CaTe [F-43m] was studied in r²SCAN+rVV10, where its ρ equals 3.19 g/cm³, its energy relative to competing phases equals 330 meV/atom and its cohesive energy of the solid equals 3.96 eV atom⁻¹. In the lab, CaTe (B1, Fm-3m) shows a density of 4.33 g/cm³. In the lab, CaTe (Fm-3m) shows a cohesive energy of 662 kJ/mol (heats of formation).

Within r2SCAN meta-GGA, PuPtP [P63/mmc] is found to have a ρ of 13.16 g/cm³, an energy relative to competing phases of -111 meV/atom, a cohesive energy of the solid of 5.43 eV atom⁻¹ and a DOS at the Fermi level of 0.22 per eV per atom.